Simulation summary

α-cristobalite SiO2 (101) with silanol number αOH = 4.9 nm⁻² (single silanols), Zn atom (in CH3O3Zn; bonded to 2 O, and to 2 O of the surface) of the adsorbed product of the step O-ZnMe* + O3 → O-Zn(OOOMe)* (earlier: ZnMe2 binds at O-H and loses Me as CH4), adsorbate coverage of 0.61 per nm² by r2SCAN+rVV10 (remark: the product may have lower forms) => shortest Zn-O bond distance 1.90 angstrom, distance from Zn to its farthest bonded O neighbor 2.24 angstrom, shortest Zn–O_surf bond distance 1.80 angstrom, longest Zn–O(surf) bond length 2.18 angstrom, height z (z = 0 at the top heavy atom of the adsorbate-free surface) 0.5 angstrom